DFT results

cubic Fe(110)/hexagonal WS2(0001) contact / r²SCAN+rVV10 with HSE06 band edges (remark: this method failed a lab check: a barrier's change between two metals on one substrate) / Ec − EF at the interface 0.70 eV / EF − Ev at the interface 0.81 eV
Ag(001) on Sr-ended SrHfO3(010) (orthorhombic perovskite structure) / r²SCAN+rVV10 / equilibrium interfacial distance d0 2.64 Å
film of crystalline Hf3ScN4 on amorphous Al2O3, with 7 interfacial O atoms per nm² / DFT-r2SCAN (remark: a learned potential made the glass) / metal work function after separation from the dielectric 4.909 eV
AlP(110)/Gd interface / DFT-r2SCAN / specific interfacial energy -2.22 J/m²
orthorhombic Sr3Sn2O7(100)/tetragonal SrS2(112) stack / r²SCAN+rVV10 with HSE06 band edges / ΔEv (Sr3Sn2O7 relative to SrS2) -2.49 eV / ΔEc (Sr3Sn2O7 relative to SrS2) -0.74 eV
NiTi on amorphous Al2O3 / DFT-r2SCAN (remark: a learned potential made the glass; this method failed a lab check: effective work function on HfO₂) / Φm,eff 3.853 eV
cubic AlP(110) deposited on tetragonal AlGaAs2(112) [zincblende (110)], lattice match 2 / r²SCAN+rVV10 / interfacial work of separation 2.04 J/m² / smallest atom-to-atom distance between the two slabs 2.38 Å / potential step due to the interface dipole 0.00 eV
trigonal CaMg2As2(0001)/trigonal Si3N4(10-10) stack / r²SCAN+rVV10 with HSE06 band edges / ΔEv (CaMg2As2 relative to Si3N4) 1.75 eV / ΔEc (CaMg2As2 relative to Si3N4) -2.55 eV
monoclinic SrNb2O6(010) deposited on cubic HfPdSn(110) / r²SCAN+rVV10 / interfacial work of separation 1.62 J/m² / shortest nearest-neighbour distance across the interface 1.97 Å / interfacial dipole shift -0.88 eV
film of TlW on amorphous ZrO2 / DFT-r2SCAN (remark: a learned potential made the glass) / metal work function after separation from the dielectric 3.762 eV / unrelaxed W_sep 0.608 J/m²
α-Ti3SiC2(0001) deposited on tetragonal AlGaAs2(112) [zincblende (110)] / r²SCAN+rVV10 (remark: this method failed a lab check: work of separation) / interfacial work of separation 2.93 J/m²
cubic MgRh2O4(110)/cubic BeSe(110) stack / r²SCAN+rVV10 with HSE06 band edges / ΔEv (MgRh2O4 relative to BeSe) -0.42 eV / ΔEc (MgRh2O4 relative to BeSe) -0.64 eV
tetragonal CdSnP2(101) deposited on cubic GaSb(110) / r²SCAN+rVV10 / interfacial work of separation 0.88 J/m² / shortest nearest-neighbour distance across the interface 2.32 Å / interfacial dipole shift -0.01 eV
cubic TlBr(110) deposited on zinc-blende AlSb(110) / r²SCAN+rVV10 / interfacial work of separation 0.46 J/m² / shortest nearest-neighbour distance across the interface 2.44 Å / interfacial dipole shift -1.16 eV
Al(001) in contact with monoclinic tungsten trioxide-type WO3(001) / r²SCAN+rVV10 / equilibrium interfacial distance d0 1.06 Å
amorphous Hf0.9Ti0.1O2/4H-SiC interface / r²SCAN with hybrid band edges (remark: a learned potential made the glass) / ΔEv (4H-SiC relative to Hf0.9Ti0.1O2) 2.024 eV
fcc Au(111)/rhombohedral GeTe(11-20) contact / r²SCAN+rVV10 with HSE06 band edges (remark: this method failed a lab check: a barrier's change between two metals on one substrate) / Ec − EF at the interface 0.68 eV
c-BN(100) deposited on cubic CrN(100) / r²SCAN+rVV10 / interfacial work of separation 1.93 J/m² / shortest nearest-neighbour distance across the interface 1.49 Å / interfacial dipole shift 1.08 eV
cubic SrF2(110) deposited on β-Mo2N(001) / r²SCAN+rVV10 (remark: an idealized interface; this method failed its lab check) / high-frequency (clamped-ion) inverse interface capacitance 1.3 m²/F / interface contribution to EOT (frozen ions) 0.4 Å
tetragonal BaSrTi2O6(100) [perovskite (110)] deposited on monoclinic LaTaO4(100) / r²SCAN+rVV10 / interfacial work of separation 1.25 J/m² / shortest nearest-neighbour distance across the interface 2.37 Å / interfacial dipole shift 0.38 eV
Im-3m Cr(110) on Pm-3n Mo3Ge(110) / r²SCAN+rVV10 / interfacial work of separation 5.11 J/m² / shortest nearest-neighbour distance across the interface 2.44 Å / interfacial contact potential 1.08 eV
β′-TaRu(101) deposited on cubic LaSe(100) / r²SCAN+rVV10 / interfacial work of separation 1.96 J/m² / shortest nearest-neighbour distance across the interface 2.74 Å / interfacial contact potential 2.40 eV
orthorhombic BeSiN2(100) deposited on zircon-type ZrSiO4(110) / r²SCAN+rVV10 / interfacial work of separation 0.86 J/m² / shortest nearest-neighbour distance across the interface 1.78 Å / interfacial dipole shift 1.83 eV
film of crystalline V3TaN4 on amorphous ZrO2, with 2 interfacial O atoms per nm² / DFT-r2SCAN (remark: a learned potential made the glass) / metal work function after separation from the dielectric 4.756 eV / unrelaxed W_sep 3.452 J/m²